Simulation summary

r2SCAN+rVV10 gives the reaction C3H9OSi* + H* → C3H10OSi at a full inhibitor layer of (dimethylamino)trimethylsilane (bound by SiMe3(NMe2) + H* → SiC3H9* + C2H7N; 2.5 per nm²) on non-crystalline HfO2 with 6.7 surface OH groups per square nanometer (supercell area of 1.19 nm²) (remark: this method missed its lab check on layers' densities and losses; one patch of a glass that a learned potential made) an activation energy of 0.80 eV, a ΔE_rxn to the adsorbed products of 0.79 eV, an energy of reaction to the separated products of 2.28 eV and a by-product desorption energy of 1.49 eV.
HSE06 predicts that F on C's site next to a vacancy of Si in 4H-SiC (space group P63mc) (4H polytype, charge 0, spin 1/2, on the hexagonal site of C and the quasi-cubic site of Si, about C1 symmetry, nucleus: C with 3 Si at 1.78 to 1.80 Å, 3.34 Å from the atom with the most spin) has a smallest-magnitude principal component of the carbon-13 HFC tensor of 23.5 MHz, a ¹³C hyperfine tensor eigenvalue with the second-largest absolute value of 23.6 MHz, a largest-magnitude principal component of the carbon-13 HFC tensor of 67.5 MHz and a core contribution to A_iso(¹³C) of -16.5 MHz.
ωB97M-V//r2SCAN+rVV10 predicts that the reaction Ru(tmm)(CO)3 → Ru(tmm)(CO)2* + CO (Ru(tmm)(CO)3 = tricarbonyl(trimethylenemethane)ruthenium) on α-cristobalite SiO2(101) with a surface Si-H density of 4.9 nm⁻² (supercell area of 1.63 nm²) (remark: r2SCAN+rVV10 missed its lab check on barriers; a higher saddle may lie on the way) has an activation energy from the adsorbed state of 1.67 eV and an apparent barrier (transition state vs. separated reactants) of 1.20 eV.
r2SCAN+rVV10 gives W3 on S-deficient monolayer MoS2 (freestanding, one S vacancy per 16 top S sites) (remark: this method missed its lab check; reactions weren't searched for, so a lower one may exist) a relative energy of the surface-bond-cleaving geometry versus the lowest-lying intact geometry of -2.67 eV.